First-principles data

compound	space group	case	method	remark	result
monoclinic gallium(III) oxide	-	Co atom occupying a Ga lattice site (Co_Ga), charge 0, on the Ga site with 6 O at 1.94 to 2.07 Å, atom: Ga with 4 O at 1.84 to 1.88 Å, 3.4 Å from the defect	r2SCAN meta-GGA	the ground state's spin is unsure	QTAIM atomic charge of Ga in the ground state 1.91 e; change in Ga Bader charge relative to the perfect crystal 0.00 e
Ta4N3	#139	Ga atom occupying a N lattice site (Ga_N), ordered-vacancy NaCl-type structure, most stable of the symmetry-inequivalent sites	r2SCAN meta-GGA	-	net Bader charge of gallium -1.27 e; μ(Ga) 0 μB; relaxation volume 13.4 Å3; shortest Ga-Ta interatomic distance 2.40 Å; shortest Ga-N interatomic distance 3.11 Å